DFT results

Compound & System & Method & Remark & Bader charge of Al (ground state) [e] & Bader charge of Al (with the core hole, counting its charge) [e] \\
\hline
amorphous Al2O3 with 7.2 F per nm² & surface Al atom (bonded to 2 F and O, and to 2 F of the adsorbate; 0.9 Å below the adsorbate-free surface's top heavy atom) beside reacted NF3 (split into NO (with O from the slab, with no bond to the surface) and 3 × F (on Al)), coverage 0.90 per nm² & r2SCAN on r2SCAN+rVV10 geometries & one small patch, and a learned potential made the glass; the surface is metastable, as it has a lower form; other products may be lower & 2.53 & 3.05 \\